gaseous Rh(CH3CH2O)Cl2 by ωB97M-V//ωB97X-D3(BJ) -> singlet–triplet gap (E_T − E_S) 11.5 kJ mol⁻¹
α-cristobalite SiO2(101) terminated by 4.9 non-geminal single silanol groups per nm², reaction O-Fe(iPr-amd)* + H2S → O-Fe(SH)* + HiPr-amd (co-reactant's ligand exchange; following O-H* + Fe(iPr-amd)2 → O-Fe(iPr-amd)* + HiPr-amd; the grafted Fe is bonded to one O and one OH of the surface; iPr-amd = N,N'-diisopropylacetamidinato), 1.63 nm² surface cell by ωB97M-V//r2SCAN+rVV10 (remark: not checked against measurements) -> binding energy before reaction (negative if bound) -0.55 eV, ΔE_rxn from the separated reactants to the separated products 0.38 eV, E(separated products, best site found) − E(separated reactants) 0.26 eV, E(adsorbed products) − E(separated reactants), before desorption -1.53 eV, ΔE_des of the gaseous product 1.91 eV
m-HfO2(001) on a-SiO2, Hf atom (bonded to 6 O at 2.02 to 2.24 Å; 2.1 Å from the defect's centre; 4.0 Å into the monoclinic HfO2 from the interface) at an O vacancy (charge -1; spin moment 1 μB; 2.5 Å into the monoclinic HfO2 from the interface) in a stack by HSE06 ΔSCF (remark: atoms' shifts narrowly missed their lab check; one small model of the interface; the mean of any spin-split line; includes a move of the unpaired electrons, which photoemission may not show; the frozen core made Hf's shifts 21% too large in test molecules) -> Hf 4f core-level shift (CLS) referenced to the mean binding energy within the m-HfO2 in the absence of the defect -1.72 eV
wurtzite Al0.67Sc0.33N(0001) capacitor with shorted VN(001) electrodes, thickness 8 cation layers, zigzag-chain ordering of the minority cation, B1-VN strained to the film's in-plane lattice, single domain, abrupt interfaces, P pointing from the first layer to the last by r2SCAN+rVV10 (remark: not checked against measurements) -> out-of-plane polar cation–anion displacement δ_z in cation plane 7 0.46 Å, out-of-plane polar cation–anion displacement δ_z in cation plane 8 0.47 Å